Calculated properties

tetragonal Al$_2$GaInP$_4$ (I$\bar{4}$2m, #121), Sn$_{\mathrm{Al}}$ defect, 1/16 substitution | PBEsol (remark: doubtful) | energy of substitution: 1.97 eV
monoclinic Al$_2$CaMg$_2$Tl$_4$ (C2/m, #12) | r²SCAN | calculated density: 7.181 g/cc | average nearest-neighbor distance: 2.927 Å | lattice parameter a: 10.86 Å | unit-cell parameter b: 5.213 Å | c lattice constant: 8.831 Å | β (conventional cell): 117.4 °
monoclinic As$_2$Ba (Pc, #7) | r²SCAN | lattice parameter a: 6.623 Å | unit-cell parameter b: 12.74 Å | c lattice constant: 8.148 Å
orthorhombic AuBi$_2$Sn (100) (Pmmn, #59), 5.9 Å thick | r²SCAN+SOC | work function: 4.23 eV
orthorhombic IrTi (010) (Cmcm, #63), 12.2 Å thick | r²SCAN-L | work function: 4.31 eV
Rb2LiTiCl6 (P-3m1, No. 164), (10-10) facet, 6.0 Å thin film | HSE06 | specific surface energy: 0.10 J/m2
rhombohedral AuMgY$_4$Zn$_2$ (R$\bar{3}$m, #166) | r²SCAN+SOC | density of states within about 0.4 eV of the Fermi energy: 0.679 states/eV per atom
rhombohedral Co$_3$Te$_4$ (R$\bar{3}$m, #166), V$_{\mathrm{Te}}^{0}$ defect (site 2 of 2), supercell of 28 atoms | PBEsol+DMFT | largest persistent d-electron local moment in the paramagnet: 0.969 μ_B | largest instantaneous d-electron local moment: 1.619 μ_B
Mg3ZrCu4 (R-3m) | MACE-MPA-0 (machine-learned potential) | frequency of the lowest Γ-point optical mode (negative values denote imaginary frequencies): 80.64 cm-1
Cu2InFeSe4 (I-42m) | PBEsol | density of states within about 0.4 eV of the Fermi energy: 0.506 states/eV per atom | spin polarisation near the Fermi level: -15.16 % | highest spin magnetic moment among all atomic sites: 3.118 μ_B
rhombohedral ordered AlP$_{0.4}$Sb$_{0.6}$ (11$\bar{2}$0) (R3m, #160), 6.2 Å thick | PBEsol | specific surface energy: 0.67 J/m2
tetragonal Co$_8$In (001) (I4/mmm, #139), 5.3 Å thick | HSE06 (remark: doubtful: the cells may be in different spin or electronic states, so their differences needn't come from the stated change) | density of states within about 0.2 eV of the Fermi energy: 0.134 states/eV per atom | spin polarisation near the Fermi level: 66.91 % | highest spin magnetic moment among all atomic sites: 2.265 μ_B